DFT results

With HSE06 on r2SCAN geometries, we obtain for an O atom (bonded to 2 In and 1 Ga at 1.98 to 2.10 Å) in amorphous In-Ga-Zn-O (In:Ga:Zn = 2:2:1) (pristine, quenched model 2) (remark: such values missed their lab check; a learned potential made the glass) a ¹⁷O quadrupolar coupling constant C_Q of 5.95 MHz. With DFT (r2SCAN), we obtain for ordinary-density a-SiO<sub>2</sub> from a bond-switching model, with one extra Ga atom (q = 0, ensemble mean over amorphous models, lowest-energy site in each) (remark: not checked against measurements; the glass is a bond-switching model) an insertion energy relative to bulk Ga of 2.51 eV and an E<sub>sol</sub> (ref. free Ga atom) of -0.32 eV. With binary-encounter-Bethe (BEB) theory on Hartree-Fock orbitals with an ωB97M-V threshold, we obtain for gaseous Rh(PF3)3 (name: tris(trifluorophosphine)rhodium) (remark: not checked against measurements; Hartree-Fock's electronic state may differ from DFT's) a total ionisation cross section σ<sub>ion</sub> for 70 eV electrons of 18.1 Å², a total ionisation cross section σ<sub>ion</sub> for 100 eV electrons of 19.4 Å², a total ionisation cross section σ<sub>ion</sub> for 200 eV electrons of 17.7 Å², a total ionisation cross section σ<sub>ion</sub> for 500 eV electrons of 11.6 Å² and a total ionisation cross section σ<sub>ion</sub> for 1000 eV electrons of 7.38 Å². With transition-state theory on PBEsol, we obtain for an isolated Ru adatom at the B-type step (triangular microfacet) on Rh(111) (remark: the same calculation in r2SCAN+rVV10 missed its lab check on barriers; the adatom is metastable, as it's lower once it enters or rearranges the surface; functionals disagree on its spin; the prefactor is assumed, and may be tenfold off; only a scale, as the barrier is under 3 kT) an exchange rate per path for step descent at 100 °C of 1.7e+11 s⁻¹, an exchange rate per path for step descent at 250 °C of 3.7e+11 s⁻¹ and an exchange rate per path for step descent at 400 °C of 5.8e+11 s⁻¹. Calculations on 2H-MoSe2 (P63/mmc) with Re on 2% of the Mo sites (3.2×10²⁰ cm⁻³) (bulk layered crystal, periodic array of neutral dopants, at the undoped r2SCAN+rVV10 lattice, no spin-orbit coupling) with LAK on r2SCAN+rVV10 geometries (remark: not checked against measurements) yield a rhenium character of the conduction band edge of 6.9 % and a CBM spin splitting (minority − majority) of 0.021 eV. With PBEsol on r2SCAN geometries, we obtain for a struck O lattice atom in alumina (corundum structure, PKA coordinated by 4 Al, 190-atom supercell, T = 0 K, recoil direction about 3° from [10-10] and 39° from the direction to a bonded neighbor, impact parameter 0.2 Å with the O atom 2.9 Å ahead, single trajectory at a PKA energy of 56.3 eV) (remark: not checked against measurements) a trajectory's peak potential energy above that of the defect-free crystal of 38.06 eV. Calculations on t-KNbO<sub>3</sub>(001) (space group P4mm) between VN(001) electrodes in short circuit (17 cation planes thick, ending in KO, rock-salt VN strained to fit the film, abrupt single-domain model, polarity named as it started, at the interface that the polarization points toward) with r2SCAN+rVV10 (remark: not checked against measurements; the film lost most of its polarization as it relaxed) yield an area-normalised count of contacts from film oxygen to electrode vanadium of 6.3 per nm², a shortest contact distance between film O and electrode V atoms of 1.69 Å, an average O(film)–V(electrode) contact distance of 1.69 Å, an area-normalised count of contacts from film potassium to electrode vanadium of 31.7 per nm², a shortest contact distance between film K and electrode V atoms of 3.00 Å and an average K(film)–V(electrode) contact distance of 3.45 Å. With B3LYP-D4/C-PCM with 12 explicit outer waters, we obtain for the uncharged aqueous species [Ru(OH)<sub>4</sub>(H<sub>2</sub>O)<sub>2</sub>] (spin-1 octahedral complex) an average Ru–O(hydroxide) bond length of 1.960 Å, an average Ru–O<sub>w</sub> bond distance of 2.096 Å, a mean number of solute–H···OH₂ hydrogen bonds to the outer waters of 7 and a ⟨n<sub>HB</sub>⟩ accepted from outer-shell waters of 6.5. With DFT (r2SCAN), we obtain for a suspended 1.29 nm diameter [100]-oriented nanowire of nickel monoaluminide (space group Pm-3m, cubic) (modeled as a periodic Al<sub>16</sub>Ni<sub>16</sub> cell of 32 atoms) (remark: not checked against measurements) a formation energy per atom relative to the parent bulk crystal at 0 K of 0.517 eV/atom and an energy relative to bulk, normalised to the nominal surface area (T = 0 K) of 2.28 J/m2. Calculations on polar orthorhombic (Pca21) Hf0.5Zr0.5O2 with Al on 6.25% of the cation sites and compensating vacancies on 1.56% of the O sites (clamped to the polar phase's (001) plane at -2% biaxial strain, in its own lowest orientation, one quasi-random Hf15Zr15Al2O63 cell) with DFT-PBEsol (remark: not checked against measurements) yield a relative energy with respect to the ferroelectric Pca2_1 film of -18.5 meV per formula unit. Calculations on gaseous GaMe3(OH2) (name: aquatrimethylgallium) with ωB97X-D3(BJ) yield a maximum C-Ga-O angle of 99 deg. Calculations on lanthanum replacing barium (LaBa) in tetragonal perovskite barium titanate with hybrid DFT (HSE06) (remark: the perfect host is probably unstable at 0 K; a further charge may be stable; this method missed its lab check) yield a max. stable charge state q of 1 e and a lowest thermodynamically stable charge state of 0.00 e. With r2SCAN+rVV10, we obtain for single Cs atom on freestanding pristine monolayer 1T-ZrS<sub>2</sub> (remark: not checked against measurements; may not be converged) an E<sub>b</sub> for penetration through the sheet, from the landing site of 7.85 eV. With ωB97M-V//ωB97X-D3(BJ), we obtain for the gas-phase dissociative electron attachment e⁻ + Mo(NtBu)F → Mo(NtBu) + F⁻ (remark: not checked against measurements; a ground state's spin is unsure) a thermochemical onset at 0 K of 2.86 eV. Calculations on the nitrogen-hydrogen pair (N<sub>i</sub>–H<sub>i</sub>) in monoclinic hafnium oxide (N↑ − N↓ equivalent to 1 μB at q = +1 and 0 μB at q = 0, higher-lying local minimum at q = 0) with r2SCAN + one-dimensional multiphonon theory with HSE06 coupling (remark: one charge is never the lowest (negative U); other routes probably dominate; such values missed their lab check badly, and real capture can be far faster) yield a σ<sub>n</sub> (direct multiphonon, 300 K, q = +1) of 7e-20 cm². With RPBE on r2SCAN geometries, we obtain for gold diffusion by exchange with a vacancy in scandium trialuminide (space group Pm-3m, cubic) (Al-site substitutional–vacancy pair, vacancy also on the Al site) (remark: the same calculation in r2SCAN missed its lab check) an activation energy for diffusion with a frozen-in vacancy concentration of 1.00 eV. With PBE0-D3(BJ)//ωB97X-D3(BJ), we obtain for the Al(OSiH3) + Cl⁺ + 2e⁻ channel in the electron ionization of gas-phase AlCl(OSiH3) (remark: not checked against measurements) a thermochemical onset at 0 K of 16.04 eV. With r2SCAN+rVV10 with PBEsol's Born charges and ε∞, we obtain for TiO<sub>2</sub> in the rutile structure with Al on 2 of the Ti sites and 1 O site left vacant in 8 formula units (epitaxial (100) film at +1% biaxial strain, lowest in energy of the configurations tested, P1, referred to ideal rutile axes, mechanically clamped monodomain at 0 K) (remark: this method missed its lab check; undoped rutile TiO2 comes out much too soft) a lowest principal static k-value of 28.2, a second-largest eigenvalue of the total (electronic + ionic) dielectric tensor of 29.6 and a static dielectric constant κ along the highest-permittivity principal axis of 77.8. Calculations on gaseous F2 (name: fluorine) with B2GP-PLYP-D3(BJ)//ωB97X-D3(BJ) yield a VIE of 15.56 eV and an ionization energy (adiabatic) of 15.50 eV. Calculations on F on O's site next to P on Si's site in alpha-quartz SiO2 (space group P3221) (charge +1, spin 1/2, about C1 symmetry, nucleus: O with 2 Si at 1.62 Å, 2.77 Å from the atom with the most spin) with hybrid DFT (HSE06) (remark: this charge is never the stable one) yield an integrated p spin density inside the atomic PAW sphere of 0.050 electrons. Calculations on the Σ61 (954)[-111] symmetric tilt grain boundary in bcc W with PBEsol + Landauer transport (remark: the same calculation in r2SCAN missed its lab check) yield a Sharvin-corrected specific resistance of 1.08 fΩ m², an average reflection probability R of 49.9 % and a Landauer conductance per unit area of 0.4606 ×10¹⁵ S/m². With RPBE//rev-vdW-DF2, we obtain for the reaction Ti(N(CH3)2)* + H* → Ti* + HN(CH3)2* on Si-terminated C54-TiSi2(111) (remark: only an estimate, as no saddle converged) an activation barrier with respect to the separately adsorbed reactants of 0.97 eV. With RPBE//r2SCAN+rVV10, we obtain for the reaction Cl* + H* → HCl(g) (recombinative desorption) at the two atoms of one dimer (Si-Cl and Si-H) on otherwise clean (2×1)-Si(001) with a lone Sn atom right below the active site (2.36 nm² supercell) (remark: not checked against measurements) a reaction energy to the separated products of 2.28 eV, a reaction energy ΔE before by-product desorption, products adsorbed of 2.32 eV and a ΔE<sub>des</sub> of the gaseous product of -0.04 eV. With DFT (r2SCAN), we obtain for an extra H atom in amorphous W2N (mean over cells, without zero-point energy) (remark: not checked against measurements; the glass itself settled at a site, which makes this unsure; for H in metallic glasses such barriers are mostly above the measured ones; a learned potential made the glass) a diffusion activation energy of 1.11 eV. Calculations on niobium replacing silicon (NbSi) in 3C-silicon carbide (space group F-43m, cubic) (defect charge +1, carrier-phonon scattering not included) with PBEsol (partly with r2SCAN force constants) + T-matrix and Boltzmann transport (remark: the same calculation in r2SCAN missed its lab check on dopants that give free carriers; the defect's scattering is probably a little low; may not be converged in the phonon mesh; from a small supercell, whose images affect the defect strongly) yield a lattice thermal conductivity at 300 K for a defect concentration of 1 × 10¹⁷ cm⁻³ of 479 W m-1 K-1, a κ<sub>ph</sub> (T = 300 K, n<sub>def</sub> = 1 × 10¹⁸ cm⁻³) of 453 W m-1 K-1, a lattice thermal conductivity κ<sub>l</sub> (300 K, 1e19 defects/cm³) of 356 W m-1 K-1 and a k<sub>ph</sub> (300 K, defect conc. 1e20 cm⁻³) of 192 W m-1 K-1. With ωB97M-V/SMD//B3LYP-D4 with no outer waters, we obtain for the aqueous conversion of [Zn(NO3)2(H2O)4] (octahedral, singlet, ligand bound by 2 O) to [Zn(NO3)2(H2O)2] (octahedral, singlet, ligand bound by 4 O) (balanced by liquid water; ligand, in any protonation state: nitrate) (remark: not checked against measurements) a ΔG° at 25 °C of -2.3 kJ mol⁻¹. With r2SCAN + Landauer transport, we obtain for O interstitial at an asymmetric CSL boundary in bcc Mo, Σ = 17, θ = 61.9°, boundary planes (1 -5 5)/(-7 -1 1) (site 3 of 60, sorted from most to least stable with an ML potential, 0.71 solute atoms nm⁻²) (remark: this method missed its lab check on pure metals' clean boundaries; the solute changed the boundary's structure) a RA_doped − RA_clean of 0.024 fΩ m², a Sharvin-corrected specific resistance of 0.976 fΩ m², a mean electron reflectivity seen from the (1 -5 5) grain of 52.7 %, a mean electron reflectivity seen from the (-7 -1 1) grain of 55.3 % and a Landauer conductance per unit area of 0.5532 ×10¹⁵ S/m². Calculations on MoOCl<sub>3</sub> on Si-terminated tetragonal MoSi<sub>2</sub>(112) with 12.1 preadsorbed O atoms per nm² (supercell area of 1.24 nm²) with rev-vdW-DF2 (remark: this method missed its lab check on clean surfaces; the surface itself rearranges; it may split as it lands; an adsorbed state may be short-lived; the layer has a lower arrangement that the search missed; may include a further rebuilding of the surface; it binds differently on the clean surface) yield a ΔE<sub>ads</sub> relative to the clean surface (positive = weaker adsorption) of 2.53 eV. With PBE0-D3(BJ)//ωB97X-D3(BJ), we obtain for the gas-phase dissociation GaBr3 → GaBr2 + Br (remark: not checked against measurements) a bond dissociation energy at 0 K of 3.45 eV. Calculations on a free-standing fluorite (Fm-3m) CeO<sub>2</sub>(110) slab with 8 cation layers (clean slab) with one-shot HSE06 on r2SCAN+rVV10 orbitals and geometries (remark: not checked against measurements; one-shot gaps come out too wide in this compound; the k-mesh can miss a band edge) yield an electron affinity from the bulk CBM, averaged over both surfaces of 1.61 eV. Calculations on gaseous Mo(CO)(PF3) (name: carbonyl(trifluorophosphine)molybdenum) with ωB97M-V//ωB97X-D3(BJ) (remark: not checked against measurements; unsure, as CCSD(T) disagrees) yield an E(neutral) − E(anion) at the anion's equilibrium geometry of 1.57 eV. Calculations on CH<sub>3</sub>CH<sub>2</sub>CH<sub>2</sub>CH<sub>3</sub>* on Si-terminated Mo<sub>3</sub>Si(110) with rev-vdW-DF2 (remark: this method missed its lab check) yield an adsorption energy, with more negative values meaning stronger binding of -0.41 eV and a formation energy relative to CH<sub>4</sub>(g) and H<sub>2</sub>(g) of 1.54 eV.